Computed values

HSE06 predicts that Mg on Ge's site in α-quartz GeO2 [P3121] (charge +2, spin 2, about C1 symmetry, nucleus: Ge with 4 O at 1.72 to 1.82 Å, 3.42 Å from the atom with the most spin) (remark: a lower, rearranged state exists; the ground state is unsure) has a ⁷³Ge quadrupolar coupling constant of -41.7 MHz, an electric field gradient asymmetry parameter of 0.19, a ∫(ρ↑ − ρ↓) dV over the atom's Voronoi cell of -0.011 electrons, a s-orbital spin population in the atom's PAW sphere of -0.006 electrons, a PAW-sphere p spin population of the atom of -0.014 electrons and a d contribution to the site's PAW-sphere spin magnetisation of 0.003 electrons.